compound, space group, system, theory, remark, ²⁷Al quadrupolar coupling constant [MHz], spin-up minus spin-down electron count in the atom's Voronoi cell [electrons]
aluminum nitride, -, "vacancy-Zr pair (Vac_{Al}–Zr_{Al}), charge 0, spin 1, about Cs symmetry, nucleus: Al with 4 N at 1.87 to 1.89 Å, 1.87 Å from the atom with the most spin, mean of 2 alike, the higher in isotropic coupling's size of 2 such", DD-PBE0 on HSE06 geometries, -, 3.01, 0.000
alpha-Al2O3, R-3c, "interstitial Ta, charge +2, spin 1/2, about Ci symmetry, nucleus: Al with 6 O at 1.77 to 2.22 Å, 2.33 Å from the atom with the most spin, mean of 2 alike", PBEsol on HSE06 geometries, this charge is never the stable one, -11.4, 0.009